We ran optB88-vdW//rev-vdW-DF2 on the reaction HfCp2(NH)Cl* → HfCp2NCl* + H* on Hf/N-terminated HfN(100) (remark: this method puts whole depositions too far uphill) and found that its reaction energy with each species adsorbed separately is 0.10 eV.

We ran HSE06-D3(BJ)//r²SCAN+rVV10 on the reaction Si2H5* + H* → SiH2* + SiH4(g) (elimination from an adsorbed fragment; the group's SiH3 leaves with the other site's H) at two bonded surface atoms (Ge-Si2H5 and Ge-H) on otherwise H-covered Ge(110) (1.36 nm² cell) (remark: not checked against measurements) and found that its overall reaction energy to separated products, best site found is 1.76 eV.

We ran rev-vdW-DF2 on the reaction CH2C(O)CHC(CH2)O* + O* → CH2C(O)CHC(CH)O* + OH* on Ir(100) (remark: not checked against measurements) and found that its reaction energy with each species adsorbed separately is -0.10 eV.

When the reaction O-H* + O-Sn(tBu)(NMe2)2* → (O)2Sn(tBu)(NMe2)* + HNMe2 (later ligand exchange; following O-H* + Sn(tBu)(NMe2)3 → O-Sn(tBu)(NMe2)2* + HNMe2; the grafted Sn is bonded to one O of the surface) on hydroxylated rutile SnO2(110), with 4.7 terminal OH and 4.7 bridging OH per nm² (1.29 nm² cell) is calculated with r²SCAN+rVV10 (remark: not checked against measurements; sensitive to the slab's thickness), the reaction energy to the separated products is 0.33 eV, the overall reaction energy to separated products, best site found is 0.16 eV, the reaction energy, final state = products on the surface before desorption is -0.50 eV and the desorption energy of the gas-phase product is 0.83 eV.